DFT results

Crystal & System & Theory & Remark & Result \\
\hline
Al(CH3)2 adsorbed on Al-terminated RuAl(100) precovered with 2.5 Me-amd per nm² & 1.61 nm² cell, Me-amd: N,N'-dimethylacetamidinate & rev-vdW-DF2 & this method missed its lab check on clean surfaces & formation energy relative to Al(s), CH$_4$(g) and H$_2$(g) 1.01 eV \\
one additional C atom incorporated in an amorphous Ta$_4$N$_5$ matrix & one periodic cell, energetically preferred site, d(Ta) = 2.09, 2.16, 2.16, 2.19, 2.19, 2.23 Å, ZPE-uncorrected & RPBE on rescaled r2SCAN geometries & not checked against measurements; a most stable site has a host atom moved to another place, and a lower one may have been missed; a learned potential made the glass & solution energy at the most stable site per atom, relative to diamond -0.84 eV \\